Computed values

With rSCAN, we obtain for Cd substituting for Al in InAlN2 (space group P3m1) (1 in 9) (remark: doubtful: it includes the strain energy of another functional's geometry) a ΔE$_{sub}$ of 4.87 eV.

Calculations on Zr2NiZnAl2 (space group C2/m) with PET-OMat-S (machine-learned potential) yield a lowest zone-center optical phonon frequency (negative if imaginary) of 91.56 1/cm.